Simulation summary

PBEsol run on RuRhAl2 [P4/mmm, no. 123] finished: ρ_0λ within the basal plane = 10.66 10⁻¹⁶ Ω m², ρλ figure of merit for c-axis transport = 10.75 10⁻¹⁶ Ω m², modulus of rigidity (Hill average) = 122.9 GPa, polycrystalline Young's modulus (Hill) = 310.3 GPa, elastic modulus C11 = 382.1 GPa, elastic modulus C12 = 131.2 GPa
PBE+D3 run on SrAl2SnO6 [I-42m] finished: average electron effective mass = 0.33 m₀
GFN1-xTB (tight binding) run on AlB7N8 [Cmm2, no. 35], ε_[001] = -1%, uniaxial (remark: doubtful) finished: average electron effective mass = 1.20 m₀
PBEsol run on TaRuCoAl [P4mm, no. 99], +1.5% biaxial strain in (001), no Poisson relaxation finished: average nearest-neighbor distance = 2.614 Å, shortest Co–neighbor distance in the first coordination shell = 2.599 Å, longest Co bond length in the first coordination shell = 3.113 Å